Calculated properties

At the r2SCAN shifted to the HSE06 gap level, SrTi2O5 in C2, #5 shows a long-wavelength limit of the optical refractive index n∞ of 2.13, an optical dielectric constant of 4.52, an index of refraction n for 589 nm light of 2.19, a long-wavelength birefringence of 0.025, a 589 nm birefringence of 0.035 and an Abbe number (νd) of 25.
At the r2SCAN+rVV10 shifted to the HSE06 gap level, K9BiP4S16 in P21212 shows a long-wavelength limit of the optical refractive index n∞ of 2.13, an optical dielectric constant of 4.52, an index of refraction n for 589 nm light of 2.23, a long-wavelength birefringence of 0.076, a 589 nm birefringence of 0.101 and an Abbe number (νd) of 13.
According to r2SCAN+rVV10 shifted to the HSE06 gap, C14H16N6O2 in Cc has a long-wavelength limit of the optical refractive index n∞ of 1.78, an optical dielectric constant of 3.15, an index of refraction n for 589 nm light of 1.84, a long-wavelength birefringence of 0.175, a 589 nm birefringence of 0.231 and an Abbe number (νd) of 14.
At the r2SCAN+rVV10 shifted to the HSE06 gap level, KNaMg2Cl6 in C2/c, #15 shows a long-wavelength limit of the optical refractive index n∞ of 1.56, an optical dielectric constant of 2.43, an index of refraction n for 589 nm light of 1.58, a long-wavelength birefringence of 0.007, a 589 nm birefringence of 0.008 and an Abbe number (νd) of 50.
According to r2SCAN+U shifted to the HSE06 gap, Fe5Sn(PO4)6 in R3, #146 has a long-wavelength limit of the optical refractive index n∞ of 1.84, an optical dielectric constant of 3.37, an index of refraction n for 589 nm light of 1.93, a long-wavelength birefringence of 0.041, a 589 nm birefringence of 0.054 and an E_onset (direct absorption, α = 1/μm) of 1.29 eV.
At the r2SCAN+rVV10 shifted to the HSE06 gap level, C8H10N4NiO6 in P2_1/c, #14 shows a long-wavelength limit of the optical refractive index n∞ of 1.68, an optical dielectric constant of 2.81, an index of refraction n for 589 nm light of 1.70, a long-wavelength birefringence of 0.317, a 589 nm birefringence of 0.341 and an Abbe number (νd) of 39.
At the r2SCAN+rVV10 shifted to the HSE06 gap level, SeAt in P-1, #2 shows a long-wavelength limit of the optical refractive index n∞ of 3.23, an optical dielectric constant of 10.4, an index of refraction n for 589 nm light of 3.29, a long-wavelength birefringence of 1.537, a 589 nm birefringence of 1.582 and an E_onset (direct absorption, α = 1/μm) of 1.49 eV.
According to r2SCAN shifted to the HSE06 gap, RbCuSb2Se4·H2O in Pnma has a long-wavelength limit of the optical refractive index n∞ of 3.13, an optical dielectric constant of 9.82, an index of refraction n for 589 nm light of 3.86, a long-wavelength birefringence of 0.562, a 589 nm birefringence of 1.209 and an E_onset (direct absorption, α = 1/μm) of 1.42 eV.
According to r2SCAN+U shifted to the HSE06 gap, FeTaO4 in Cmm2 has a long-wavelength limit of the optical refractive index n∞ of 2.25, an optical dielectric constant of 5.06, an index of refraction n for 589 nm light of 2.34, a long-wavelength birefringence of 0.131, a 589 nm birefringence of 0.140 and an Abbe number (νd) of 18.
At the r2SCAN+rVV10 shifted to the HSE06 gap level, BaLaSb2Te6 in P21/c shows a long-wavelength limit of the optical refractive index n∞ of 4.44, an optical dielectric constant of 19.7, an index of refraction n for 589 nm light of 4.17, a long-wavelength birefringence of 1.415, a 589 nm birefringence of 1.123 and an E_onset (direct absorption, α = 1/μm) of 0.93 eV.
At the r2SCAN shifted to the HSE06 gap + spin-orbit coupling level, Cs2PtBr4 in P4/mmm shows a long-wavelength limit of the optical refractive index n∞ of 1.77, an optical dielectric constant of 3.12, an index of refraction n for 589 nm light of 1.81, a long-wavelength birefringence of 0.165, a 589 nm birefringence of 0.190 and an E_onset (direct absorption, α = 1/μm) of 4.32 eV.
At the r2SCAN+U shifted to the HSE06 gap level, sarcopside-type Co3(PO4)2 shows a long-wavelength limit of the optical refractive index n∞ of 1.74, an optical dielectric constant of 3.03, an index of refraction n for 589 nm light of 1.76, a long-wavelength birefringence of 0.052, a 589 nm birefringence of 0.055 and an Abbe number (νd) of 52.
At the r2SCAN+rVV10 shifted to the HSE06 gap level, C10H16O in P2_1, #4 shows a long-wavelength limit of the optical refractive index n∞ of 1.61, an optical dielectric constant of 2.59, an index of refraction n for 589 nm light of 1.62, a long-wavelength birefringence of 0.026, a 589 nm birefringence of 0.028 and an Abbe number (νd) of 67.
According to r2SCAN+rVV10 shifted to the HSE06 gap, Tl2PbPo2 in R-3m, #166 has a long-wavelength limit of the optical refractive index n∞ of 5.07, an optical dielectric constant of 25.7, an index of refraction n for 589 nm light of 5.73, a long-wavelength birefringence of 0.311, a 589 nm birefringence of 0.120 and an E_onset (direct absorption, α = 1/μm) of 1.14 eV.
At the r2SCAN+rVV10 shifted to the HSE06 gap level, AgCrTe2 in R3m shows a long-wavelength limit of the optical refractive index n∞ of 3.66, an optical dielectric constant of 13.4, an index of refraction n for 589 nm light of 3.94, a long-wavelength birefringence of 0.070, a 589 nm birefringence of 0.480 and an E_onset (direct absorption, α = 1/μm) of 1.17 eV.
At the r2SCAN shifted to the HSE06 gap level, Sc4Np4O11 in Pm, #6 shows a long-wavelength limit of the optical refractive index n∞ of 2.64, an optical dielectric constant of 6.95, an index of refraction n for 589 nm light of 2.72, a long-wavelength birefringence of 0.237, a 589 nm birefringence of 0.410 and an E_onset (direct absorption, α = 1/μm) of 1.21 eV.
According to r2SCAN+U shifted to the HSE06 gap, KPbCr2F9 in Pnma has a long-wavelength limit of the optical refractive index n∞ of 1.59, an optical dielectric constant of 2.52, an index of refraction n for 589 nm light of 1.60, a long-wavelength birefringence of 0.016, a 589 nm birefringence of 0.017 and an Abbe number (νd) of 55.
According to r2SCAN+U shifted to the HSE06 gap, BaMn2Fe4O11 in Cc, #9 has a long-wavelength limit of the optical refractive index n∞ of 2.39, an optical dielectric constant of 5.71, an index of refraction n for 589 nm light of 2.55, a long-wavelength birefringence of 0.150, a 589 nm birefringence of 0.168 and an E_onset (direct absorption, α = 1/μm) of 2.78 eV.
According to r2SCAN shifted to the HSE06 gap, Cs2CdSn in Cmcm has a long-wavelength limit of the optical refractive index n∞ of 3.14, an optical dielectric constant of 9.84, an index of refraction n for 589 nm light of 3.67, a long-wavelength birefringence of 0.624, a 589 nm birefringence of 1.476 and an E_onset (direct absorption, α = 1/μm) of 1.01 eV.
According to r2SCAN shifted to the HSE06 gap, HgBeO2 in I-42d, #122 has a long-wavelength limit of the optical refractive index n∞ of 2.35, an optical dielectric constant of 5.51, an index of refraction n for 589 nm light of 2.62, a long-wavelength birefringence of 0.150, a 589 nm birefringence of 0.382 and an E_onset (direct absorption, α = 1/μm) of 1.70 eV.
According to r2SCAN+rVV10 shifted to the HSE06 gap, Ga2HfBr4Cl2 in C2/m has a long-wavelength limit of the optical refractive index n∞ of 2.10, an optical dielectric constant of 4.42, an index of refraction n for 589 nm light of 2.19, a long-wavelength birefringence of 0.087, a 589 nm birefringence of 0.112 and an Abbe number (νd) of 16.
According to r2SCAN shifted to the HSE06 gap, PbCu2(SeO3)2Br2 in Cmcm, #63 has a long-wavelength limit of the optical refractive index n∞ of 2.07, an optical dielectric constant of 4.26, an index of refraction n for 589 nm light of 2.15, a long-wavelength birefringence of 0.273, a 589 nm birefringence of 0.338 and an Abbe number (νd) of 15.
According to r2SCAN+rVV10 shifted to the HSE06 gap, C12H12N10O10S2Zn in P-1, #2 has a long-wavelength limit of the optical refractive index n∞ of 1.69, an optical dielectric constant of 2.85, an index of refraction n for 589 nm light of 1.71, a long-wavelength birefringence of 0.179, a 589 nm birefringence of 0.192 and an Abbe number (νd) of 38.
According to r2SCAN shifted to the HSE06 gap, gamma-Zn3(PO4)2 has a long-wavelength limit of the optical refractive index n∞ of 1.64, an optical dielectric constant of 2.70, an index of refraction n for 589 nm light of 1.66, a long-wavelength birefringence of 0.032, a 589 nm birefringence of 0.033 and an Abbe number (νd) of 71.